| Crystal | Space group | System | Method | Result |
|---|---|---|---|---|
| CsRu(CN)₃ | I4̄3m | - | r2SCAN+rVV10 | net spin moment 0.00 μB per atom |
| Cs₃VTe₄ | Pnma | temperature: 300 | r2SCAN+rVV10 | largest eigenvalue of κ_lat (r2SCAN, phonon BTE, T = 300 K) 0.20 W/m·K; directionally averaged lattice thermal conductivity κ_l at 300 K for a monoisotopic composition (Peierls–Boltzmann equation, r2SCAN) 0.19 W/m·K; relative weight of four-phonon processes in the scattering of heat-conducting phonons at 300 K (r2SCAN Boltzmann transport) 25.0 %; phonon mean free path at 50% cumulative lattice thermal conductivity at 300 K (BTE, r2SCAN) 2.2 nm; κ_lat along the a axis at 300 K from the phonon Boltzmann equation in r2SCAN 0.17 W/m·K; component of the lattice thermal conductivity tensor along b at 300 K (DFT-r2SCAN, BTE) 0.20 W/m·K |